When calcium substituting for hafnium adjacent to niobium substituting for hafnium in m-hafnium dioxide (most stable geometry for each charge state) is calculated with HSE06 (remark: the pair may not be bound; the supercell may bias an open shell's anisotropy; not checked against measurements), the (-2/-3) charge transition level above the VBM at -1.5% hydrostatic volume change is 5.149 eV, the (-2/-3) charge transition level above the VBM at +1.5% hydrostatic volume change is 4.960 eV, the (-2/-3) charge transition level above the VBM at -2% biaxial strain in the (001) plane is 5.245 eV, the (-2/-3) charge transition level above the VBM at +2% biaxial strain in the (001) plane is 4.880 eV, the (-2/-3) charge transition level above the VBM at -1% strain under uniaxial stress along [100] is 5.104 eV and the (-2/-3) charge transition level above the VBM at +1% strain under uniaxial stress along [100] is 4.988 eV.